Computed values

r²SCAN gives Sc6Mn2Sn (Immm) a second-order elastic constant C11 of 109 GPa, a second-order elastic constant C12 of 36.6 GPa, a second-order elastic constant C13 of 48.8 GPa, a second-order elastic constant C22 of 99.2 GPa, a second-order elastic constant C23 of 41.6 GPa and a second-order elastic constant C33 of 99.1 GPa.
r²SCAN predicts that Al12Co7 (P-1) has a second-order elastic constant C24 of -5.9 GPa, a second-order elastic constant C25 of 3.6 GPa, a second-order elastic constant C26 of 8.9 GPa, a second-order elastic constant C34 of 3.5 GPa, a second-order elastic constant C35 of -5.5 GPa and a second-order elastic constant C36 of 0.5 GPa.